Simulation summary

crystal  case  method  remark  ΔE_ads relative to the clean surface (positive = weaker adsorption) [eV]
H2 adsorbed on Mo(110) with a precoverage of 2.3 C6H6 nm⁻²  1.75 nm² surface supercell  rev-vdW-DF2  this method missed its lab check on clean surfaces; it may split as it lands; the clean surface's cell may differ in width  -0.02
CH3 on ethylbenzene-modified Ru(0001) (1.3 ethylbenzene molecules nm⁻²)  1.59 nm² cell, PhEt: ethylbenzene  RPBE//rev-vdW-DF2  the same calculation in rev-vdW-DF2 missed its lab check on clean surfaces; the clean surface's cell may differ in width  0.18